First-principles data

When polar orthorhombic HfO2 (space group Pca2_1) with 12.5% of the cations replaced by Lu and 12.5% by Ta (mechanically free, single Hf24Lu4Ta4O64 SQS, monodomain, long axis as 1, polarization as 3, sign of P taken from the fluorite reference) is calculated with r2SCAN meta-GGA (remark: not checked against measurements), the elastic constant C11 is 353 GPa, the elastic constant C22 is 399 GPa, the elastic constant C33 is 390 GPa, the elastic constant C23 is 128 GPa, the elastic constant C13 is 101 GPa and the elastic constant C12 is 134 GPa.
We ran DFT-LDA on Pca21-phase HfO2 doped with 6.25% Gd and 6.25% Sc (cation-site basis) and containing 3.12% compensating O vacancies (O-site basis) (mechanically free, single Hf28Gd2Sc2O62 SQS, monodomain, long axis as 1, polarization as 3, sign of P taken from the fluorite reference) (remark: not checked against measurements) and found that its elastic constant C11 is 390 GPa, its elastic constant C22 is 386 GPa, its elastic constant C33 is 391 GPa, its elastic constant C23 is 137 GPa, its elastic constant C13 is 136 GPa and its elastic constant C12 is 162 GPa.
When wurtzite-structure Ga0.75Sc0.25N with 12.5% of its cation sites occupied by La (0 GPa, Ga30Sc12La6N48 quasirandom supercell, single configuration, one polar domain) is calculated with DFT-LDA (remark: not checked against measurements), the elastic constant C11 is 225 GPa, the elastic constant C12 is 133 GPa, the elastic constant C13 is 113 GPa, the elastic constant C33 is 203 GPa and the elastic constant C44 is 61 GPa.
We ran r2SCAN meta-GGA on polar orthorhombic (Pca21) HfO2 with Mg on 3.12% of the cation sites and compensating vacancies on 1.56% of the O sites ((111) film at 0% biaxial strain, one quasi-random Hf31MgO63 cell, single domain, axis 1 the long one and 3 along the polarization as counted from fluorite) (remark: not checked against measurements) and found that its elastic constant C11 is 365 GPa, its elastic constant C22 is 401 GPa, its elastic constant C33 is 403 GPa, its elastic constant C23 is 129 GPa, its elastic constant C13 is 106 GPa and its elastic constant C12 is 137 GPa.
When Mo-substituted orthorhombic Pca2_1 HfO2 (Mo on 12.5% of cation sites) compensated by vacancies on 6.25% of cation sites (mechanically free, single Hf26Mo4O64 SQS, monodomain, long axis as 1, polarization as 3, sign of P taken from the fluorite reference) is calculated with r2SCAN+rVV10 (remark: not checked against measurements), the elastic constant C11 is 223 GPa, the elastic constant C22 is 315 GPa, the elastic constant C33 is 324 GPa, the elastic constant C23 is 98 GPa, the elastic constant C13 is 54 GPa and the elastic constant C12 is 87 GPa.
We ran DFT-LDA on wurtzite GaN alloyed with Ca and Ti at 16.7% and 16.7% of the cation sites, respectively ((0001) film, +2% epitaxial strain, one Ga32Ca8Ti8N48 SQS supercell, single-domain state) (remark: not checked against measurements) and found that its elastic constant C11 is 246 GPa, its elastic constant C12 is 116 GPa, its elastic constant C13 is 105 GPa, its elastic constant C33 is 210 GPa and its elastic constant C44 is 74 GPa.
When polar orthorhombic (Pca21) HfO2 with Pr on 6.25% of the cation sites and compensating vacancies on 1.56% of the O sites (mechanically free, single Hf30Pr2O63 SQS, monodomain, long axis as 1, polarization as 3, sign of P taken from the fluorite reference) is calculated with r2SCAN meta-GGA (remark: not checked against measurements), the elastic constant C11 is 349 GPa, the elastic constant C22 is 381 GPa, the elastic constant C33 is 381 GPa, the elastic constant C23 is 125 GPa, the elastic constant C13 is 105 GPa and the elastic constant C12 is 135 GPa.
When polar orthorhombic (Pca21) ZrO2 with Ca on 3.12% of the cation sites and compensating vacancies on 1.56% of the O sites (coherently strained (111) film, -2% biaxial, disorder represented by one Zr31CaO63 quasirandom cell, single ferroelectric domain, 1-axis long, 3-axis parallel to the fluorite-referenced polarization) is calculated with r2SCAN+rVV10 (remark: not checked against measurements), the elastic constant C11 is 404 GPa, the elastic constant C22 is 383 GPa, the elastic constant C33 is 366 GPa, the elastic constant C23 is 128 GPa, the elastic constant C13 is 132 GPa and the elastic constant C12 is 170 GPa.
We ran r2SCAN+rVV10 on polar orthorhombic (Pca21) Hf0.5Zr0.5O2 with Sr on 3.12% of the cation sites and compensating vacancies on 1.56% of the O sites (coherently strained (111) film, +1% biaxial, disorder represented by one Zr16Hf15SrO63 quasirandom cell, single ferroelectric domain, 1-axis long, 3-axis parallel to the fluorite-referenced polarization) (remark: not checked against measurements) and found that its elastic constant C11 is 344 GPa, its elastic constant C22 is 371 GPa, its elastic constant C33 is 370 GPa, its elastic constant C23 is 119 GPa, its elastic constant C13 is 102 GPa and its elastic constant C12 is 130 GPa.
We ran r2SCAN meta-GGA on wurtzite GaN alloyed with Mg and Zr at 8.33% and 8.33% of the cation sites, respectively ((0001) film, 0% epitaxial strain, one Ga40Mg4Zr4N48 SQS supercell, single-domain state) (remark: not checked against measurements) and found that its elastic constant C11 is 318 GPa, its elastic constant C12 is 132 GPa, its elastic constant C13 is 103 GPa, its elastic constant C33 is 319 GPa and its elastic constant C44 is 85 GPa.
We ran HSE06 hybrid DFT on germanium-doped wurtzite Al0.67Sc0.33N (12.5% of the cation sites) with 4.17% compensating cation vacancies (0 GPa, Al24Sc16Ge6N48 quasirandom supercell, single configuration, one polar domain) (remark: not checked against measurements) and found that its elastic constant C11 is 280 GPa, its elastic constant C12 is 133 GPa, its elastic constant C13 is 110 GPa, its elastic constant C33 is 208 GPa and its elastic constant C44 is 93 GPa.
We ran r2SCAN+rVV10 on polar orthorhombic (Pca21) ZrO2 with Y on 6.25% of the cation sites and compensating vacancies on 1.56% of the O sites (coherently strained (111) film, +1% biaxial, disorder represented by one Zr30Y2O63 quasirandom cell, single ferroelectric domain, 1-axis long, 3-axis parallel to the fluorite-referenced polarization) (remark: not checked against measurements) and found that its elastic constant C11 is 328 GPa, its elastic constant C22 is 368 GPa, its elastic constant C33 is 366 GPa, its elastic constant C23 is 120 GPa, its elastic constant C13 is 98 GPa and its elastic constant C12 is 127 GPa.
When polar orthorhombic (Pca21) HfO2 with Y on 6.25% of the cation sites and Ta on 6.25% of the cation sites (stress-free, one quasi-random Hf28Y2Ta2O64 cell, single domain, axis 1 the long one and 3 along the polarization as counted from fluorite) is calculated with DFT-LDA (remark: not checked against measurements), the elastic constant C11 is 419 GPa, the elastic constant C22 is 411 GPa, the elastic constant C33 is 392 GPa, the elastic constant C23 is 139 GPa, the elastic constant C13 is 134 GPa and the elastic constant C12 is 170 GPa.
We ran DFT-LDA on wurtzite AlN with Zn on 16.7% of the cation sites and Ti on 16.7% of the cation sites ((0001) film at -1% biaxial strain, one quasi-random Al32Zn8Ti8N48 cell, single domain) (remark: not checked against measurements) and found that its elastic constant C11 is 347 GPa, its elastic constant C12 is 159 GPa, its elastic constant C13 is 133 GPa, its elastic constant C33 is 316 GPa and its elastic constant C44 is 87 GPa.
When wurtzite AlN alloyed with Zn and Hf at 16.7% and 16.7% of the cation sites, respectively (0 GPa, Al32Zn8Hf8N48 quasirandom supercell, single configuration, one polar domain) is calculated with DFT-LDA (remark: not checked against measurements), the elastic constant C11 is 317 GPa, the elastic constant C12 is 148 GPa, the elastic constant C13 is 131 GPa, the elastic constant C33 is 256 GPa and the elastic constant C44 is 91 GPa.
When polar orthorhombic (Pca21) ZrO2 with La on 12.5% of the cation sites, Si on 6.25% of the cation sites and compensating vacancies on 3.12% of the O sites (stress-free, one quasi-random Zr26La4Si2O62 cell, single domain, axis 1 the long one and 3 along the polarization as counted from fluorite) is calculated with r2SCAN+rVV10 (remark: not checked against measurements; the polar phase is strongly distorted), the elastic constant C11 is 265 GPa, the elastic constant C22 is 310 GPa, the elastic constant C33 is 313 GPa, the elastic constant C23 is 117 GPa, the elastic constant C13 is 101 GPa and the elastic constant C12 is 115 GPa.
We ran DFT-LDA on wurtzite-structure GaN with 4.17% of its cation sites occupied by B ((0001) film, -3% epitaxial strain, one Ga46B2N48 SQS supercell, single-domain state) (remark: not checked against measurements) and found that its elastic constant C11 is 430 GPa, its elastic constant C12 is 189 GPa, its elastic constant C13 is 119 GPa, its elastic constant C33 is 489 GPa and its elastic constant C44 is 94 GPa.
When wurtzite-structure Al0.83Sc0.17N with 4.17% of its cation sites occupied by In (0 GPa, Al38Sc8In2N48 quasirandom supercell, single configuration, one polar domain) is calculated with DFT-LDA (remark: not checked against measurements), the elastic constant C11 is 335 GPa, the elastic constant C12 is 148 GPa, the elastic constant C13 is 129 GPa, the elastic constant C33 is 276 GPa and the elastic constant C44 is 100 GPa.
When Pca21-phase ZrO2 doped with 12.5% La and 6.25% Ge (cation-site basis) and containing 3.12% compensating O vacancies (O-site basis) (mechanically free, single Zr26La4Ge2O62 SQS, monodomain, long axis as 1, polarization as 3, sign of P taken from the fluorite reference) is calculated with r2SCAN meta-GGA (remark: not checked against measurements; the polar phase is strongly distorted; a more distorted form of the stress-free polar phase is lower), the elastic constant C11 is 231 GPa, the elastic constant C22 is 326 GPa, the elastic constant C33 is 326 GPa, the elastic constant C23 is 120 GPa, the elastic constant C13 is 85 GPa and the elastic constant C12 is 106 GPa.
We ran r2SCAN+rVV10 on wurtzite GaN alloyed with Sc at 50% of cation sites, where Sc-containing and Sc-free basal cation planes alternate (Ga24Sc24N48 periodic cell, no epitaxial constraint, relaxed lattice, free of domain walls) (remark: not checked against measurements) and found that its elastic constant C11 is 269 GPa, its elastic constant C12 is 124 GPa, its elastic constant C13 is 123 GPa, its elastic constant C33 is 206 GPa and its elastic constant C44 is 58 GPa.
We ran DFT (PBEsol) on polar orthorhombic (Pca21) HfO2 with Ti on 6.25% of the cation sites ((111) film at -3% biaxial strain, one quasi-random Hf30Ti2O64 cell, single domain, axis 1 the long one and 3 along the polarization as counted from fluorite) (remark: not checked against measurements) and found that its elastic constant C11 is 455 GPa, its elastic constant C22 is 416 GPa, its elastic constant C33 is 386 GPa, its elastic constant C23 is 142 GPa, its elastic constant C13 is 147 GPa and its elastic constant C12 is 194 GPa.
When wurtzite ZnO alloyed with Na and Ga at 4.17% and 4.17% of the cation sites, respectively (0 GPa, Zn44Na2Ga2O48 quasirandom supercell, single configuration, one polar domain) is calculated with HSE06 hybrid DFT (remark: not checked against measurements), the elastic constant C11 is 205 GPa, the elastic constant C12 is 115 GPa, the elastic constant C13 is 100 GPa, the elastic constant C33 is 207 GPa and the elastic constant C44 is 42 GPa.
When Ce-substituted Pca2₁ ZrO2, 6.25% of cation sites (coherently strained (001) film, +2% biaxial, disorder represented by one Zr30Ce2O64 quasirandom cell, single ferroelectric domain, 1-axis long, 3-axis parallel to the fluorite-referenced polarization) is calculated with r2SCAN+rVV10 (remark: not checked against measurements), the elastic constant C11 is 244 GPa, the elastic constant C22 is 354 GPa, the elastic constant C33 is 336 GPa, the elastic constant C23 is 109 GPa, the elastic constant C13 is 71 GPa and the elastic constant C12 is 75 GPa.
We ran HSE06 hybrid DFT on hafnium-doped wurtzite AlN (6.25% of the cation sites) with 2.08% compensating cation vacancies (0 GPa, Al44Hf3N48 quasirandom supercell, single configuration, one polar domain) (remark: not checked against measurements) and found that its elastic constant C11 is 368 GPa, its elastic constant C12 is 139 GPa, its elastic constant C13 is 112 GPa, its elastic constant C33 is 323 GPa and its elastic constant C44 is 112 GPa.
We ran DFT (PBEsol) on wurtzite AlN:Sc with 16.7% cation substitution and Sc columns running along the c axis (Al40Sc8N48 periodic cell, no epitaxial constraint, relaxed lattice, free of domain walls) and found that its elastic constant C11 is 331 GPa, its elastic constant C12 is 146 GPa, its elastic constant C13 is 121 GPa, its elastic constant C33 is 272 GPa and its elastic constant C44 is 103 GPa.
We ran r2SCAN+rVV10 on polar orthorhombic (Pca21) ZrO2 with La on 6.25% of the cation sites and compensating vacancies on 1.56% of the O sites (stress-free, one quasi-random Zr30La2O63 cell, single domain, axis 1 the long one and 3 along the polarization as counted from fluorite) (remark: not checked against measurements) and found that its elastic constant C11 is 340 GPa, its elastic constant C22 is 351 GPa, its elastic constant C33 is 351 GPa, its elastic constant C23 is 120 GPa, its elastic constant C13 is 106 GPa and its elastic constant C12 is 133 GPa.
We ran r2SCAN+rVV10 on polar orthorhombic (Pca21) Hf0.5Zr0.5O2 ((001) film at +2% biaxial strain, one quasi-random Hf16Zr16O64 cell, single domain, axis 1 the long one and 3 along the polarization as counted from fluorite) (remark: not checked against measurements) and found that its elastic constant C11 is 271 GPa, its elastic constant C22 is 377 GPa, its elastic constant C33 is 357 GPa, its elastic constant C23 is 110 GPa, its elastic constant C13 is 73 GPa and its elastic constant C12 is 83 GPa.
We ran DFT-LDA on wurtzite AlN alloyed with B at 16.7% of cation sites, where B-containing and B-free basal cation planes alternate (Al40B8N48 periodic cell, no epitaxial constraint, relaxed lattice, free of domain walls) (remark: not checked against measurements) and found that its elastic constant C11 is 385 GPa, its elastic constant C12 is 134 GPa, its elastic constant C13 is 120 GPa, its elastic constant C33 is 401 GPa and its elastic constant C44 is 123 GPa.
We ran DFT-LDA on polar orthorhombic (Pca21) Hf0.5Zr0.5O2 with Gd on 12.5% of the cation sites and compensating vacancies on 3.12% of the O sites (coherently strained (111) film, -2% biaxial, disorder represented by one Hf14Zr14Gd4O62 quasirandom cell, single ferroelectric domain, 1-axis long, 3-axis parallel to the fluorite-referenced polarization) (remark: not checked against measurements) and found that its elastic constant C11 is 388 GPa, its elastic constant C22 is 399 GPa, its elastic constant C33 is 396 GPa, its elastic constant C23 is 151 GPa, its elastic constant C13 is 153 GPa and its elastic constant C12 is 176 GPa.
We ran HSE06 hybrid DFT on wurtzite Al0.83Sc0.17N with Lu on 8.33% of the cation sites (stress-free, one quasi-random Al36Sc8Lu4N48 cell, single domain) (remark: not checked against measurements) and found that its elastic constant C11 is 321 GPa, its elastic constant C12 is 148 GPa, its elastic constant C13 is 128 GPa, its elastic constant C33 is 247 GPa and its elastic constant C44 is 104 GPa.
We ran r2SCAN+rVV10 on polar orthorhombic (Pca21) ZrO2 with Gd on 6.25% of the cation sites and compensating vacancies on 1.56% of the O sites (coherently strained (001) film, +2% biaxial, disorder represented by one Zr30Gd2O63 quasirandom cell, single ferroelectric domain, 1-axis long, 3-axis parallel to the fluorite-referenced polarization) (remark: not checked against measurements) and found that its elastic constant C11 is 259 GPa, its elastic constant C22 is 348 GPa, its elastic constant C33 is 345 GPa, its elastic constant C23 is 112 GPa, its elastic constant C13 is 83 GPa and its elastic constant C12 is 82 GPa.
When polar orthorhombic (Pca21) HfO2 with La on 6.25% of the cation sites and Ta on 6.25% of the cation sites (stress-free, one quasi-random Hf28La2Ta2O64 cell, single domain, axis 1 the long one and 3 along the polarization as counted from fluorite) is calculated with DFT-LDA (remark: not checked against measurements), the elastic constant C11 is 398 GPa, the elastic constant C22 is 404 GPa, the elastic constant C33 is 377 GPa, the elastic constant C23 is 142 GPa, the elastic constant C13 is 130 GPa and the elastic constant C12 is 166 GPa.